First-principles data

compound	symmetry	case	theory	remark	result
Li1 Lu1 O2	P6_3/mmc	-	MACE-MPA-0 (machine-learned potential)	-	elastic constant C44 1.55 GPa; Poisson's ratio (Hill average) 0.389
Cd5MgSSe5	P3m1	-	PET-MAD-S 1.6 (machine-learned potential)	-	elastic constant C44 14.49 GPa; Poisson's ratio (Hill average) 0.350; longitudinal speed of sound in a polycrystal 3.778 km/s; transverse speed of sound in a polycrystal 1.815 km/s; elastic Debye temperature 200.6 K
Sr2Ca2PBiO	I4mm	-	SevenNet-0+D3(BJ) (machine-learned potential)	-	elastic constant C44 17.45 GPa; Poisson's ratio (Hill average) 0.305; longitudinal speed of sound in a polycrystal 4.066 km/s; transverse speed of sound in a polycrystal 2.153 km/s; elastic Debye temperature 242.3 K
Co3 Ni1 Si6 W2	R3m	-	MACE-MPA-0 (machine-learned potential)	-	elastic constant C44 73.45 GPa; Poisson's ratio (Hill average) 0.348; longitudinal speed of sound in a polycrystal 5.838 km/s; transverse speed of sound in a polycrystal 2.820 km/s; elastic Debye temperature 394.7 K
Fe7 Mn3 Ni3 Pd1	P4mm	-	r2SCAN	doubtful	elastic constant C44 118.2 GPa; Poisson's ratio (Hill average) 0.289; longitudinal speed of sound in a polycrystal 5.606 km/s; transverse speed of sound in a polycrystal 3.055 km/s; elastic Debye temperature 437.4 K
Ti4WIn3	P4/mmm	-	MACE-MPA-0 (machine-learned potential)	-	elastic constant C44 72.63 GPa; Poisson's ratio (Hill average) 0.312; longitudinal speed of sound in a polycrystal 4.715 km/s; transverse speed of sound in a polycrystal 2.465 km/s; elastic Debye temperature 309.8 K
Mg1 Mo1 N2	R-3m	fixed MgTiN2 cell	SevenNet-0 (machine-learned potential)	-	elastic constant C44 101.6 GPa; Poisson's ratio (Hill average) 0.375; longitudinal speed of sound in a polycrystal 7.987 km/s; transverse speed of sound in a polycrystal 3.568 km/s; elastic Debye temperature 557.2 K
Li2 O2 Sr1	I4_1/amd	-	rigid-ion Morse (force field)	-	elastic constant C44 20.19 GPa; Poisson's ratio (Hill average) 0.304; longitudinal speed of sound in a polycrystal 5.512 km/s; transverse speed of sound in a polycrystal 2.924 km/s; elastic Debye temperature 404.9 K